Calculated properties

Formula	Symmetry	Case	Functional	Remark	Result
beta-Ga2O3	C2/m, No. 12	nitrogen interstitial (N_i), charge state q = 0, spin S = 1/2	PBEsol (partly with r²SCAN force constants) + T-matrix	not checked against measurements; leaves out scattering by the defect's spin or reorientation	f_res,min from the phonon scattering phase shifts, sharp or broad resonance 3.8 THz
ZnInGaO4	R3m, No. 160	substitutional rhenium on the indium site (Re_In), ordered host, defect charge +1, spin moment 3 μB per defect, carrier scattering of phonons omitted, direction-averaged	r²SCAN + T-matrix and Boltzmann transport	this method missed its lab check on dopants that give free carriers; the defect's scattering is probably a little low; leaves out scattering by the defect's spin or reorientation; the real, disordered material conducts heat much less well	defect concentration for a 10% reduction in lattice thermal conductivity at 300 K 1.6e+20 cm⁻³
Ru2Al3	I4/mmm	Zn migration by the vacancy mechanism, on Ru's site, paired with a vacancy of Ru	optB86b-vdW on r²SCAN geometries	the same calculation in r2SCAN missed its lab check; an upper bound	Ea for diffusion at constant cv 2.80 eV
hexagonal wurtzite Zn0.67Mg0.33O(0001) slab between the Si-terminated (111) surfaces of two NiSi2 electrodes shorted together	-	N = 8 cation planes, ordered alloy, minority cation in zigzag chains, fluorite-type NiSi2 strained to the film, abrupt monodomain model	PBEsol on r²SCAN+rVV10 geometries	the same calculation in r2SCAN+rVV10 missed its lab check; carriers spilled into the film in r2SCAN+rVV10, so barriers and fields reflect a pinned band edge, not the interface; includes any change in the interface's bonding	n-type SBH difference between polarization states (away from minus toward the electrode) 0.03 eV